According to r²SCAN, Ga2Pt9V in No. 123 has a C11 of 340 GPa, a C12 of 195 GPa, a C13 of 196 GPa, a C33 of 334 GPa, a C44 of 93.4 GPa and a C66 of 103 GPa.
At the r²SCAN level, Pd6LaTe2 in No. 107 shows a La 5d projected DOS at the Fermi level (states/eV per La atom) of 0.28, a La 4f projected DOS at the Fermi level (states/eV per La atom) of 0.026, a Pd 4d projected DOS at the Fermi level (states/eV per Pd atom) of 0.23, a Te 5s projected DOS at the Fermi level (states/eV per Te atom) of 0.020 and a Te 5p projected DOS at the Fermi level (states/eV per Te atom) of 0.62.